first transition state in the aqueous cleavage of the Sc-N bond of ScCl2(H2O)-NHSc(OH)2(H2O) (a cluster model of ScN) by H2O2 (keeping its O-O bond), 3 further explicit waters, etchant at 1 mol/L, a path on which the metal first binds the new group; at this point: Sc-O forms
functional: ωB97M-V/SMD//B3LYP-D4
Sc-N Wiberg bond order (bond to the leaving group): 0.42
intrinsic atomic orbital charge on the central Sc: 1.17 e
intrinsic atomic orbital charge on the leaving N: -0.99 e
Sc-O Wiberg bond order (forming bond): 0.08